DFT results

ZrCu2Na2S4 (space group C2/m); r²SCAN; average Na vibrational frequency ωav 134 1/cm; average Cu vibrational frequency ωav 119 1/cm; average Zr vibrational frequency ωav 145 1/cm; average S vibrational frequency ωav 240 1/cm
MnCsSb (space group P4/nmm); r2SCAN+rVV10 (remark: without LO-TO splitting); top zone-centre optical mode 190 1/cm
CsYSe4 (space group P4/nbm); r2SCAN+rVV10 (remark: without LO-TO splitting); top zone-centre optical mode 267 1/cm
Pt2Nb (space group Immm); r²SCAN; maximum phonon frequency 269 1/cm; centroid of the phonon DOS 138 1/cm; Debye temperature from the mean phonon frequency 265 K; largest frequency gap in the phonon band structure 0 1/cm; zero-point energy 25.7 meV per atom; constant-volume specific heat (Cv, 298 K) 0.149 J g⁻¹ K⁻¹
ZnCdS2 (space group Pmn21); r²SCAN; maximum longitudinal piezoelectric stress coefficient 0.41 C/m²; highest longitudinal piezoelectric charge constant d 6.1 pC/N; largest shear piezoelectric strain coefficient 9.0 pC/N; magnitude of the hydrostatic piezoelectric coefficient dh 0.2 pC/N; max. longitudinal piezo voltage constant g 71.7 mV m/N; largest squared thickness coupling factor 1.8 %
Hf2ZrN4 (space group Cmcm); r²SCAN; highest LO frequency of the IR-active modes 728 1/cm
MnLi2P4O12 (space group Pnma); r2SCAN+U and HSE06 (remark: has imaginary modes); electronic part of the relative permittivity (εel) 2.51; optical refractive index 1.58; n_max − n_min 0.012; reflectance R (hν < Eg) 0.051; electronic contribution to the polarizability 17.7 Å³ per formula unit; highest LO frequency of the IR-active modes 1344 1/cm
VMnP2O7 (space group C2), calculated at 300 K; r2SCAN+U; single-grain lattice thermal conductivity κl (a axis, 100 nm grain) 2.1 W/mK; lattice thermal conductivity κL of an individual 100 nm crystallite along the b axis 2.4 W/mK; κL along c in a single 100 nm grain 2.4 W/mK